Calculated properties

Formula	Space group	System	experimental value	Functional	Remark	Result
RbAgPtF$_6$	P312	O$_\text{F}$ center, 5.56% O	-	DD-r²SCANH	-	computed gap between filled and empty levels 5.656 eV; net spin moment of the cell 1 μB; largest spin moment on one atom 0.662 μB
CoPTe (100)	Pca2$_1$	5.8 Å film	-	GW (G₀W₀@r²SCAN)	-	computed band gap 0.59 eV
HfGeO$_4$	P4/nbm	-	HfGeO4 (I41/a): bulk modulus 242 GPa	PBEsol	-	bulk modulus 246 GPa
Mg$_5$Y (10$\bar{1}$0)	R32	6.4 Å film	-	PBEsol	-	work function 3.62 eV
La$_2$RuPd	Fm$\bar{3}$m	-	-	PBEsol	-	density of states within about 0.4 eV of the Fermi level 0.593 states/eV per atom
HfZr$_{17}$Zn$_3$N$_3$	P1	-	-	r²SCAN+SOC	-	density of states within about 0.4 eV of the Fermi level 0.765 states/eV per atom
Mn$_3$O$_4$	I4$_1$/a	v$_\text{O}^{0}$ center, 28-atom cell, O-rich	-	PBEsol	-	formation energy 4.18 eV
ZrIrPtZn	I$\bar{4}$m2	-	-	r2SCAN	-	density of states within about 0.2 eV of the Fermi level 0.291 states/eV per atom; mean Fermi velocity 7.783 10⁵ m/s
Ca3PdIn3Ge2	P-62m	-	-	PBEsol	-	bulk modulus 62 GPa
Ca4Ag2AuBi	R-3m	-	-	HSE06	-	density of states within about 0.4 eV of the Fermi level 0.414 states/eV per atom; shear modulus (Hill average) 18.09 GPa; Young's modulus (Hill average) 46.75 GPa; elastic constant C11 69.84 GPa; elastic constant C12 28.80 GPa; elastic constant C13 24.70 GPa
SrLaAuSTe$_2$ (010)	Cmcm	21.6 Å film	-	PBEsol+D3(BJ)	-	ionization potential 3.50 eV
NaNiO$_2$ (010)	Pmmn	11.3 Å film	-	r2SCAN	doubtful: a missing or small moment may come from starting with too little spin, or none	work function 4.11 eV